Computed values

## Ba<sub>2</sub>ZnTeO<sub>6</sub> (R-3m, no. 166), hole carriers
r2SCAN with spin–orbit coupling results
Seebeck coefficient at 300 K (doping 1e+18 per cm³): 724 μV/K
Seebeck coefficient at 300 K (doping 1e+19 per cm³): 525 μV/K
Seebeck coefficient at 300 K (doping 1e+20 per cm³): 328 μV/K
Seebeck coefficient at 300 K (doping 1e+21 per cm³): 134 μV/K

## BaTe2F10 (C2/c), electrons
r2SCAN with spin–orbit coupling results
Seebeck coefficient at 300 K (doping 1e+18 per cm³): -601 μV/K
Seebeck coefficient at 300 K (doping 1e+19 per cm³): -404 μV/K
Seebeck coefficient at 300 K (doping 1e+20 per cm³): -213 μV/K
Seebeck coefficient at 300 K (doping 1e+21 per cm³): -56 μV/K

## BaSi(PO<sub>4</sub>)<sub>2</sub> (C2/m, no. 12), hole carriers
HSE06 with spin–orbit coupling results
Seebeck coefficient at 300 K (doping 1e+18 per cm³): 687 μV/K
Seebeck coefficient at 300 K (doping 1e+19 per cm³): 489 μV/K
Seebeck coefficient at 300 K (doping 1e+20 per cm³): 294 μV/K
Seebeck coefficient at 300 K (doping 1e+21 per cm³): 110 μV/K

## β-Sr2SiO4 (P21/c), holes
r2SCAN with spin–orbit coupling results
remark: The holes are so heavy that they may hop rather than move in bands, which the calculation assumes
Seebeck coefficient at 300 K (doping 1e+18 per cm³): 706 μV/K
Seebeck coefficient at 300 K (doping 1e+19 per cm³): 508 μV/K
Seebeck coefficient at 300 K (doping 1e+20 per cm³): 313 μV/K
Seebeck coefficient at 300 K (doping 1e+21 per cm³): 137 μV/K

## La2Zr2O7 (C2/m), electrons
HSE06 with spin–orbit coupling results
Seebeck coefficient at 300 K (doping 1e+18 per cm³): -408 μV/K
Seebeck coefficient at 300 K (doping 1e+19 per cm³): -217 μV/K
Seebeck coefficient at 300 K (doping 1e+20 per cm³): -70 μV/K

## SrSiO3 (P-1), electrons
r2SCAN with spin–orbit coupling results
Seebeck coefficient at 300 K (doping 1e+18 per cm³): -400 μV/K
Seebeck coefficient at 300 K (doping 1e+19 per cm³): -210 μV/K
Seebeck coefficient at 300 K (doping 1e+20 per cm³): -67 μV/K

## SrGa<sub>2</sub>Te<sub>4</sub> (Cccm, no. 66), hole carriers
HSE06 with spin–orbit coupling results
Seebeck coefficient at 300 K (doping 1e+18 per cm³): 442 μV/K
Seebeck coefficient at 300 K (doping 1e+19 per cm³): 252 μV/K
Seebeck coefficient at 300 K (doping 1e+20 per cm³): 104 μV/K
Seebeck coefficient at 300 K (doping 1e+21 per cm³): 43 μV/K

## YRh<sub>3</sub>Si<sub>2</sub> (P6/mmm, no. 191), hole carriers
HSE06 with spin–orbit coupling results
Seebeck coefficient at 300 K (doping 1e+18 per cm³): -3 μV/K
Seebeck coefficient at 300 K (doping 1e+19 per cm³): -3 μV/K
Seebeck coefficient at 300 K (doping 1e+20 per cm³): -2 μV/K
Seebeck coefficient at 300 K (doping 1e+21 per cm³): 1 μV/K

## La5O2NS4 (C2/m), holes
r2SCAN with spin–orbit coupling results
Seebeck coefficient at 300 K (doping 1e+18 per cm³): 620 μV/K
Seebeck coefficient at 300 K (doping 1e+19 per cm³): 421 μV/K
Seebeck coefficient at 300 K (doping 1e+20 per cm³): 219 μV/K
Seebeck coefficient at 300 K (doping 1e+21 per cm³): 8 μV/K

## Mg2NF (I41/amd), holes
HSE06 with spin–orbit coupling results
Seebeck coefficient at 300 K (doping 1e+18 per cm³): 702 μV/K
Seebeck coefficient at 300 K (doping 1e+19 per cm³): 504 μV/K
Seebeck coefficient at 300 K (doping 1e+20 per cm³): 306 μV/K
Seebeck coefficient at 300 K (doping 1e+21 per cm³): 117 μV/K

## BaBiO(BO3) (Pnma), holes
r2SCAN with spin–orbit coupling results
remark: The holes are so heavy that they may hop rather than move in bands, which the calculation assumes
Seebeck coefficient at 300 K (doping 1e+18 per cm³): 778 μV/K
Seebeck coefficient at 300 K (doping 1e+19 per cm³): 579 μV/K
Seebeck coefficient at 300 K (doping 1e+20 per cm³): 381 μV/K
Seebeck coefficient at 300 K (doping 1e+21 per cm³): 183 μV/K

## C<sub>6</sub>H<sub>12</sub>CaO<sub>14</sub>P<sub>2</sub> (P-1, no. 2), electrons as charge carriers
HSE06 with spin–orbit coupling results
Seebeck coefficient at 300 K (doping 1e+18 per cm³): -652 μV/K
Seebeck coefficient at 300 K (doping 1e+19 per cm³): -453 μV/K
Seebeck coefficient at 300 K (doping 1e+20 per cm³): -255 μV/K
Seebeck coefficient at 300 K (doping 1e+21 per cm³): -69 μV/K

## Ba3Zn5In2O11 (F-43m), electrons
r2SCAN with spin–orbit coupling results
Seebeck coefficient at 300 K (doping 1e+18 per cm³): -331 μV/K
Seebeck coefficient at 300 K (doping 1e+19 per cm³): -150 μV/K
Seebeck coefficient at 300 K (doping 1e+20 per cm³): -41 μV/K

## mullite-type Bi<sub>2</sub>Ga<sub>4</sub>O<sub>9</sub>, electrons as charge carriers
r2SCAN with spin–orbit coupling results
Seebeck coefficient at 300 K (doping 1e+18 per cm³): -464 μV/K
Seebeck coefficient at 300 K (doping 1e+19 per cm³): -269 μV/K
Seebeck coefficient at 300 K (doping 1e+20 per cm³): -105 μV/K
Seebeck coefficient at 300 K (doping 1e+21 per cm³): -31 μV/K

## cotunnite-type PbBr2 (Pnma), holes
HSE06 with spin–orbit coupling results
Seebeck coefficient at 300 K (doping 1e+18 per cm³): 767 μV/K
Seebeck coefficient at 300 K (doping 1e+19 per cm³): 568 μV/K
Seebeck coefficient at 300 K (doping 1e+20 per cm³): 370 μV/K
Seebeck coefficient at 300 K (doping 1e+21 per cm³): 171 μV/K

## Cd<sub>2</sub>As<sub>3</sub>I (C2/c, no. 15), electrons as charge carriers
r2SCAN with spin–orbit coupling results
Seebeck coefficient at 300 K (doping 1e+18 per cm³): -403 μV/K
Seebeck coefficient at 300 K (doping 1e+19 per cm³): -214 μV/K
Seebeck coefficient at 300 K (doping 1e+20 per cm³): -79 μV/K
Seebeck coefficient at 300 K (doping 1e+21 per cm³): -26 μV/K